Calculated properties

SCAN+rVV10 gives Ge2Bi2Te3Se3 in Cm a ΔE_mix vs. P-31m GeBiTe3 and P-31m GeBiSe3 of 8.139 meV per atom.
Hartree-Fock+SOC gives Ge2Bi2TeSe5 in No. 8 (remark: doubtful: it includes the strain energy of another functional's geometry) a ΔE_mix vs. P-31m GeBiTe3 and P-31m GeBiSe3 of 1.580 meV per atom.